r2SCAN meta-GGA predicts that Zr2V3Mn in R-3m, No. 166 has a local magnetic moment on Zr of 0.08 μB, a local magnetic moment on V of 1.10 μB and a local magnetic moment on Mn of -2.73 μB.

r2SCAN meta-GGA gives YNiSn2 in Cmcm, No. 63 a L* (CIELAB colour) of 76, a color coordinate a* of 0.00, a b* of 3 and a C* (CIELAB color) of 3.

r2SCAN+rVV10 predicts that Ba2GeTe2S2 in P21/m, No. 11 has a Te 5s-band center vs. VBM (occupied states) of -10.27 eV, a tellurium 5p occupation number per atom of 4.8, a Te 5p-band center vs. VBM (occupied states) of -1.60 eV, a sulfur 3p occupation number per atom of 5.0 and a S 3p-band center vs. VBM (occupied states) of -2.52 eV.

r2SCAN+rVV10 gives NaPu4Br10 in I4/m, No. 87 a dNN(Pu–Br) of 3.09 angstrom and a dNN(Na–Br) of 3.13 angstrom.

r2SCAN meta-GGA predicts that Na3Ca2ZrO6 in C2/m, No. 12 has a calcium electric field gradient (Vzz) of 3.05 ×10²¹ V/m², a quadrupole asymmetry parameter for calcium of 0.10, a Ca quadrupolar coupling constant CQ (absolute value) of 3.01 MHz, a highest nuclear quadrupole resonance frequency of calcium of 0.643 MHz, a zirconium electric field gradient (Vzz) of 3.55 ×10²¹ V/m² and a quadrupole asymmetry parameter for zirconium of 0.25.

r2SCAN meta-GGA predicts that Mg2Cu in Fddd, No. 70 has a Fermi-level density of states of 0.28 per eV per atom.

r2SCAN meta-GGA gives Y2RhSb in P21/m, No. 11 a rhodium electric field gradient (Vzz) of 14.0 ×10²¹ V/m², a quadrupole asymmetry parameter for rhodium of 0.30, an antimony electric field gradient (Vzz) of -3.24 ×10²¹ V/m², a quadrupole asymmetry parameter for antimony of 0.04, a Sb quadrupolar coupling constant CQ (absolute value) of 42.5 MHz and a highest nuclear quadrupole resonance frequency of antimony of 12.7 MHz.

r2SCAN meta-GGA gives Y2Co2Sn in C2/c, No. 15 an yttrium 4d occupation number per atom of 2.2, a barycentre of the filled part of the Y 4d band referenced to the Fermi energy of -1.93 eV, a cobalt 3d occupation number per atom of 7.9, a barycentre of the filled part of the Co 3d band referenced to the Fermi energy of -1.94 eV, a tin 5s occupation number per atom of 1.4 and a barycentre of the filled part of the Sn 5s band referenced to the Fermi energy of -7.90 eV.